* the reaction CCHCHCHC* + O* → CCHCCHC* + OH* on Ru(0001): rev-vdW-DF2 (remark: not checked against measurements) energy of reaction with all species adsorbed separately 1.30 eV
* clean (110) surface of molybdenum, reaction Mo(NMe2)4 → C8H23MoN4* + H* (by C-H scission; Mo(NMe2)4 = tetrakis(dimethylamido)molybdenum), surface cell area 1.12 nm²: optB88-vdW//r2SCAN+rVV10 (remark: not checked against measurements; other bonds change too) reaction energy to the adsorbed products relative to the separated reactants (annealed surface) -4.99 eV
* amorphous SiO₂ with 4.1×10¹⁴ OH/cm², reaction [C4H7O2]* + HfCp(NMe2)3 → NMe2* + [C4H7O2]Hf(C5H5)(NMe2)2 (HfCp(NMe2)3 = (cyclopentadienyl)tris(dimethylamido)hafnium) at a full inhibitor layer of butanoic acid (bound by nPrCOOH + OH* → C4H7O2* + H2O; 3.4 per nm²), less one molecule per cell,, surface cell area 1.45 nm²: ωB97M-V//r2SCAN+rVV10 (remark: not checked against measurements; one patch of a glass that a learned potential made; the by-product is still bonded; the slab has a lower form) ΔE_rxn from separated reactants to the byproduct-bound intermediate -0.19 eV